Q: What does GGA-PBEsol give for Na4K4SOSe2 in I4mm, #107 (remark: doubtful: the cell and its end members may not have kept one structure)?
A: The mixing enthalpy with respect to P4mm K2Na2SSe and P4mm K2Na2OSe is -0.201 meV per atom.